Calculated properties

Formula; Symmetry; System; Theory; Directionally averaged hole effective mass (harmonic mean) [m_e]; Strain energy per atom [meV per atom]; Tangential stress [GPa]
ZnAl2O4 spinel; Fd-3m; +3% shear strain between [001] and [110]; GGA-PBEsol; 0.892; 3.712; 4.183